dissociation of adsorbed Hf(NH2)Cl2 into adsorbed Hf(NH2)Cl and Cl on the Hf/N-terminated HfN(100) surface by rev-vdW-DF2 -> Hf-Cl distance in the transition state (breaking bond) 3.41 Å, magnitude of the transition state's imaginary frequency (rigid slab) 62 cm-1, net Bader charge on the adsorbate in the transition state -0.87 e, zero-point correction to the forward barrier -0.01 eV